{"formula": "YSc2InN4", "sg": "P4/mmm", "case": "-1% biaxial strain in the (001) plane", "xc": "r²SCAN", "lattice constant a [Å]": 4.612, "lattice constant c [Å]": 4.699, "density [g/cm³]": 5.808, "mean distance to the nearest neighbour [Å]": 2.306, "shortest distance from In to its first shell of neighbours [Å]": 2.306, "longest distance from In to its first shell of neighbours [Å]": 2.350}
{"formula": "tetragonal intermetallic Nb5Re", "sg": "No. 123", "xc": "r²SCAN", "lattice constant a [Å]": 3.241, "lattice constant c [Å]": 9.916, "density [g/cm³]": 10.38, "mean distance to the nearest neighbour [Å]": 2.804, "mean distance from Re to its 8 nearest neighbours [Å]": 2.778}
{"formula": "orthorhombic ordered AlP0.5As0.5", "sg": "No. 26", "case": "under 6 GPa", "xc": "r²SCAN", "lattice constant a [Å]": 3.850, "lattice constant b [Å]": 6.666, "lattice constant c [Å]": 6.333, "density [g/cm³]": 3.267, "mean distance to the nearest neighbour [Å]": 2.342, "shortest distance from Al to its first shell of neighbours [Å]": 2.323}
{"formula": "Y2ScInN4", "sg": "Cmmm", "case": "+1.2% biaxial strain in the (001) plane", "xc": "r²SCAN", "lattice constant a [Å]": 6.774, "lattice constant b [Å]": 9.636, "lattice constant c [Å]": 3.350, "density [g/cm³]": 5.977, "mean distance to the nearest neighbour [Å]": 2.344, "shortest distance from N to its first shell of neighbours [Å]": 2.288}
{"formula": "orthorhombic CaZnGe (calcium zinc germanide)", "sg": "No. 63", "xc": "r²SCAN", "lattice constant a [Å]": 4.255, "lattice constant b [Å]": 7.371, "lattice constant c [Å]": 8.270, "density [g/cm³]": 4.560, "mean distance to the nearest neighbour [Å]": 2.708, "mean distance from Ca to its 12 nearest neighbours [Å]": 3.211}
{"formula": "CoPtNi", "sg": "Imm2", "xc": "PBEsol", "lattice constant a [Å]": 2.617, "lattice constant b [Å]": 3.579, "lattice constant c [Å]": 7.762, "density [g/cm³]": 14.28, "mean distance to the nearest neighbour [Å]": 2.533}
{"formula": "tetragonal TaRu5Si4 (tantalum ruthenium silicide)", "sg": "No. 123", "case": "ε_biax = +1.5% in the (110) plane", "xc": "r²SCAN", "lattice constant a [Å]": 2.912, "lattice constant c [Å]": 15.54, "density [g/cm³]": 10.07, "mean distance to the nearest neighbour [Å]": 2.498, "shortest distance from Ru to its first shell of neighbours [Å]": 2.435, "longest distance from Ru to its first shell of neighbours [Å]": 2.921}
{"formula": "cubic intermetallic CaAg2In", "sg": "No. 225", "case": "under 4.5 GPa", "xc": "r²SCAN", "lattice constant a [Å]": 6.859, "density [g/cm³]": 7.629, "mean distance to the nearest neighbour [Å]": 2.970, "shortest distance from Ag to its first shell of neighbours [Å]": 2.970, "longest distance from Ag to its first shell of neighbours [Å]": 2.970, "change in volume [%]": -6.048}
{"formula": "Cd4ZnS3Se2", "sg": "Imm2", "xc": "r²SCAN", "lattice constant a [Å]": 4.135, "lattice constant b [Å]": 20.95, "lattice constant c [Å]": 5.852, "density [g/cm³]": 5.039, "mean distance to the nearest neighbour [Å]": 2.489}
{"formula": "monoclinic SnGeSeTe", "sg": "No. 11", "case": "[010] axis strained uniaxially by +2%", "xc": "r²SCAN+rVV10", "lattice constant a [Å]": 4.745, "lattice constant b [Å]": 4.177, "lattice constant c [Å]": 11.41, "density [g/cm³]": 5.842, "mean distance to the nearest neighbour [Å]": 2.699, "shortest distance from Te to its first shell of neighbours [Å]": 2.780}
{"formula": "YGaAl2N4", "sg": "Pmm2", "case": "+3.6% uniaxial strain along [010]", "xc": "r²SCAN", "lattice constant a [Å]": 3.286, "lattice constant b [Å]": 6.900, "lattice constant c [Å]": 4.351, "density [g/cm³]": 4.521, "mean distance to the nearest neighbour [Å]": 1.965, "shortest distance from Al to its first shell of neighbours [Å]": 1.906}
{"formula": "Ga2CO", "sg": "P-4m2", "xc": "HSE06", "lattice constant a [Å]": 3.342, "lattice constant c [Å]": 4.339, "density [g/cm³]": 5.737, "mean distance to the nearest neighbour [Å]": 1.970, "mean distance from Ga to its 4 nearest neighbours [Å]": 1.994}
{"formula": "delta-WN", "sg": "P-6m2", "xc": "r²SCAN", "lattice constant a [Å]": 2.850, "lattice constant c [Å]": 2.894, "density [g/cm³]": 16.13, "mean distance to the nearest neighbour [Å]": 2.191, "shortest distance from W to its first shell of neighbours [Å]": 2.191, "longest distance from W to its first shell of neighbours [Å]": 2.191, "experimental value": "a = 2.893, c = 2.826 Å (simple hexagonal, 298 K), density = 15940 kg/m³ (hexagonal)"}
{"formula": "dhcp Pd", "case": "[11-20] axis strained uniaxially by -1.6%", "xc": "r²SCAN", "lattice constant a [Å]": 2.766, "lattice constant c [Å]": 9.122, "density [g/cm³]": 11.86, "mean distance to the nearest neighbour [Å]": 2.710, "shortest distance from Pd to its first shell of neighbours [Å]": 2.710, "longest distance from Pd to its first shell of neighbours [Å]": 2.790, "experimental value": "unstrained Pd (cubic, Fm-3m): density = 12.02 g/cm³ (293 K)"}
{"formula": "trigonal NaLiMgS2 (sodium lithium magnesium sulfide)", "sg": "No. 156", "xc": "r²SCAN", "lattice constant a [Å]": 4.049, "lattice constant c [Å]": 6.807, "density [g/cm³]": 2.033, "mean distance to the nearest neighbour [Å]": 2.501}
{"formula": "trigonal PbCd2STe2", "sg": "No. 156", "xc": "PBEsol", "lattice constant a [Å]": 4.753, "lattice constant c [Å]": 9.970, "density [g/cm³]": 6.123, "mean distance to the nearest neighbour [Å]": 2.730}